Computed values

## gas-phase reaction SeI → Se + I
a collision-limit estimate on CCSD(T)//PBE0-D3(BJ) results
remark: not checked against measurements; spin-orbit coupling is treated only roughly
log10(k∞,max/s⁻¹) at 200 °C: -5.5
log10(k∞,max/s⁻¹) at 300 °C: -2.0
log10(k∞,max/s⁻¹) at 400 °C: 0.5

## a-InGaZnO$_{4}$ obtained at a quenching rate of 3 K ps⁻¹, Zn atom (with a share of the trapped electrons; neighbours O at 1.95, 1.99 and 2.04 Å; nearest metal Zn at 2.47 Å; 1.82 Å from the defect) at an O vacancy (charge 0; the missing O was bonded to 1 Ga and 3 Zn; nearest metals Ga at 1.6 Å, Zn at 1.8 Å, Zn at 1.8 Å, Zn at 3.1 Å and Ga at 3.4 Å)
HSE06 on r2SCAN geometries results
remark: such values missed their lab check; a learned potential made the glass
electric quadrupole interaction constant C_Q(⁶⁷Zn): -16.3 MHz
asymmetry parameter η of the electric field gradient tensor: 0.31

## rearranged form of fluorinated β-Ga2O3(010), with terminal F and bridging F, after replacing 4.4 O per nm² by 2 F each, reaction O(surface) + 2 HF(g) → 2 F(surface) + H2O(g), 1.37 nm² surface cell
rev-vdW-DF2//r2SCAN+rVV10 results
remark: not checked against measurements; a rebuilt layer, which a real surface needn't reach
integral reaction energy at this coverage, averaged from zero coverage: -0.81 eV
ΔE$_{r}$ averaged over the coverage interval starting at 2.9 nm⁻² and ending at this coverage: -0.68 eV

## pair of neutral Co and Sn atoms in vacuum, lowest-energy state found, with respect to the isolated atoms
scalar-relativistic Hartree-Fock results
remark: not checked against measurements
potential energy of interaction with the atoms 0.3 Å apart: 8489.8 eV
potential energy of interaction with the atoms 0.35 Å apart: 5725.2 eV
potential energy of interaction with the atoms 0.4 Å apart: 3994.9 eV
potential energy of interaction with the atoms 0.45 Å apart: 2886.5 eV
potential energy of interaction with the atoms 0.5 Å apart: 2085.5 eV
potential energy of interaction with the atoms 0.6 Å apart: 1105.6 eV

## a-SiC:H with 42 at.% H (modeled as Si$_{40}$C$_{44}$H$_{60}$), reaction Si-CH3 + H2 → Si-H + CH4 of one molecule with one Si-CH3 bond, attack at Si in 4-fold C coordination, breaking a typical 1.86 Å bond to C, which has 3 H and 1 Si nearest neighbors and bond angles of 107°, 113° and 114° with that bond
rev-vdW-DF2 on r2SCAN+rVV10 geometries results
remark: not checked against measurements; the glass is a bond-switching model
energy of the pre-reaction complex relative to the gas-phase molecule and the bare glass: -0.02 eV

## monoclinic ZrO2 (P21/c), interstitial Zr, charge -1, spin 1/2, about C1 symmetry, nucleus: Zr with 7 O at 2.04 to 2.34 Å, 4.19 Å from the atom with the most spin
DD-PBE0 on HSE06 geometries results
remark: not checked against measurements
quadrupole interaction constant eQV_zz/h for zirconium-91: -22.0 MHz

## gaseous Al(OMe)3⁺, doublet, rearranged, cation of: trimethoxoaluminium
ωB97X-D3(BJ) results
Al partial atomic charge (Hirshfeld): 0.86 e
Hirshfeld spin population ρ$_{spin}$(Al): 0.03

## Si_Hf at the head-to-tail 90° (011) DW in o-Hf$_{0.5}$Zr$_{0.5}$O$_{2}$ (Pca21), a twin that exchanges b and c, by the operation (a,c,b), cations ordered in planes that alternate along a, charge 0, defect at (0, 0, 0) of the non-polar parent's cell, one defect per 75 Å² of wall
PBEsol on r2SCAN+rVV10 geometries results
remark: not checked against measurements
energy difference between the two domains (absolute value): 0.000 eV